Computed values

compound, space group, case, functional, remark, result
isolated Ga atom dissolved in a-SiOₓ of composition x = 1.75, -, "charge state q = +1, electron chemical potential at midgap, average over the cells' most stable sites", r2SCAN+rVV10 on r2SCAN geometries, not checked against measurements; the glass is a bond-switching model, formation energy in the Ga-rich limit (bulk Ga reference) 1.65 eV; solution energy relative to an isolated Ga atom -1.38 eV
Re atom inserted into amorphous W64B20N16, -, "starting positions at the largest voids, after relaxation, mean over sites", PBEsol on r2SCAN geometries, not checked against measurements; a learned potential made the glass, formation energy in the Re-rich limit (bulk Re reference) 0.65 eV
Mo, Im-3m, potassium substitutional, PBEsol on r2SCAN geometries, not checked against measurements, K defect formation energy (reference: elemental bulk K) 6.18 eV
an extra Hf atom in amorphous W2C, -, "relaxed from the largest voids, mean over sites", PBEsol on r2SCAN geometries, "not checked against measurements; a learned potential made the glass; an estimate, as the glass settled further at some sites; the glass settled further at some sites", formation energy in the Hf-rich limit (bulk Hf reference) -0.11 eV